{"compound": "NiCl2 bulk", "space_group": "R-3m", "system": "etch reaction NiCl2(s) + 2 Hacac(g) → Ni(acac)2(g) + 2 HCl(g)", "method": "rev-vdW-DF2//r2SCAN+rVV10", "remark": "only r2SCAN+rVV10 has a lab check's verdict; another spin state is close in energy", "ΔE_overall per atom removed [eV]": 1.15}
{"compound": "molybdenite (MoS2)", "space_group": "#194", "system": "Ru_i", "method": "DD-RSH-CAM", "remark": "a lower state may be missing; a charge may not be stable; this method missed its lab check on levels", "emission bandwidth at 300 K for electron capture by a center of charge +1 [eV]": 0.22}